Simulation summary

Within DFT (r2SCAN), orthorhombic Rb$_{3}$K$_{3}$Hg$_{3}$Te$_{2}$Se (space group Imm2) (pressurized to 2 GPa) is found to have a longest Rb bond length in the first coordination shell of 4.360 Å and a relative volume variation of -9.033 %.
monoclinic RbAsS₂ (space group No. 9) ((010)-plane biaxial strain: +1%) was studied in DFT (r2SCAN), where its longest Rb bond length in the first coordination shell equals 3.703 Å and its out-of-plane strain ε$_{⊥}$ for the (010) orientation equals -0.485 %.
Within DFT (r2SCAN), RbLi₂InBr₅Cl (space group P1) is found to have a longest Rb bond length in the first coordination shell of 3.518 Å.
Within DFT (r2SCAN), RbCa2Cl5 (space group Immm) (at 1.5 GPa) is found to have a longest Rb bond length in the first coordination shell of 3.472 Å and a relative volume variation of -4.667 %.
Within DFT (r2SCAN), monoclinic ordered K$_{0.5}$Rb$_{0.5}$TlO (space group Cm) (-1.6% isotropic strain within the (010) plane) is found to have a longest Rb bond length in the first coordination shell of 2.802 Å and an out-of-plane strain ε$_{⊥}$ for the (010) orientation of 0.849 %.
Within DFT (r2SCAN), orthorhombic ordered RbAl$_{0.25}$Ga$_{0.75}$Si$_{0.5}$Ge$_{0.5}$ (space group Imm2) (uniaxial strain ε = +0.8% along [001]) is found to have a longest Rb bond length in the first coordination shell of 4.275 Å and a ⟨ε$_{⊥}$⟩ of -0.126 %.
monoclinic rubidium silver gold sulfide RbAg$_{2}$AuS$_{2}$ (space group C2/m) (+0.8% isotropic strain within the (010) plane) was studied in DFT (r2SCAN), where its longest Rb bond length in the first coordination shell equals 4.192 Å.
Within DFT (r2SCAN), monoclinic ordered Cs$_{0.5}$Rb$_{0.5}$AuTeSe$_{2}$ (space group C2) (uniaxial strain ε = +0.5% along [100]) is found to have a longest Rb bond length in the first coordination shell of 3.993 Å and a ⟨ε$_{⊥}$⟩ of -0.161 %.
Within DFT (r2SCAN), monoclinic RbTlPdF$_{3}$Br (space group Pm) (+2% isotropic strain within the (001) plane) is found to have a longest Rb bond length in the first coordination shell of 2.935 Å and an out-of-plane strain ε$_{⊥}$ for the (001) orientation of -1.450 %.
CsRb3H4Se4 (space group P1) (-2% uniaxial strain along [100]) was studied in DFT (r2SCAN), where its longest Rb bond length in the first coordination shell equals 3.875 Å and its ⟨ε$_{⊥}$⟩ equals 0.265 %.
Within hybrid DFT (HSE06), orthorhombic ordered Cs$_{0.5}$Rb$_{0.5}$Te (space group Pmc2$_{1}$) (+2% isotropic strain within the (001) plane) is found to have a longest Rb bond length in the first coordination shell of 4.502 Å.
Within hybrid DFT (HSE06), CsK2RbAu2P2 (space group Pm) (+2% biaxial strain in the (001) plane) is found to have a longest Rb bond length in the first coordination shell of 4.102 Å and an out-of-plane strain ε$_{⊥}$ for the (001) orientation of -2.230 %.
Within DFT (r2SCAN), Rb2NaInI4 (space group P2/m) (-0.75% biaxial strain in the (100) plane) is found to have a longest Rb bond length in the first coordination shell of 3.726 Å and an out-of-plane strain ε$_{⊥}$ for the (100) orientation of 0.896 %.
Within DFT (r2SCAN), orthorhombic ordered Cs$_{0.25}$Rb$_{0.75}$Sr$_{0.5}$Ca$_{0.5}$As (space group Fmm2) is found to have a longest Rb bond length in the first coordination shell of 3.513 Å.
Within DFT (r2SCAN), RbKS5 (space group Cm) (at 3 GPa) is found to have a longest Rb bond length in the first coordination shell of 3.495 Å and a relative volume variation of -18.31 %.
Within DFT (r2SCAN), orthorhombic CsRbSbF$_{5}$ (space group Amm2) (-0.8% isotropic strain within the (100) plane) is found to have a longest Rb bond length in the first coordination shell of 3.511 Å and an out-of-plane strain ε$_{⊥}$ for the (100) orientation of 0.696 %.
Within hybrid DFT (HSE06), orthorhombic rubidium copper vanadium sulfide RbCu$_{2}$VS$_{4}$ (space group Ama2) (sheared by +6.75% between the [100] and [010] axes) (remark: doubtful: a label or description may not fit the structure that was computed) is found to have a longest Rb bond length in the first coordination shell of 4.515 Å.
Within DFT (r2SCAN), monoclinic ordered K$_{1.5}$Rb$_{0.5}$GeAs$_{2}$ (space group Cm) (uniaxial strain ε = -2% along [100]) is found to have a longest Rb bond length in the first coordination shell of 3.668 Å and a ⟨ε$_{⊥}$⟩ of 0.494 %.